Formula & System & Method & Remark & ΔE$_{seg}$^FS from substitutional bulk Al$_{3}$Sc sites, solute on the Ru fracture surface (negative = bound) [eV] \\
\hline
Ru substituting for Sc at the coincidence interface of Al3Sc(111) with Ru(0001) & solute coverage 1 atom per 0.87 nm², 3:13 coincidence cell, 16.1° rotation, Ru strained 2.7% and 2.7% & r²SCAN & not checked against measurements; an idealized interface, with no sites tried inside the Ru; the conductor would break within itself first & 2.25 \\